| Crystal | Space group | Theory | Remark | Net magnetic moment [μB/atom] |
|---|---|---|---|---|
| Fe2ZnSn4 | R-3m | AM05 | not the ground state | 0.45 |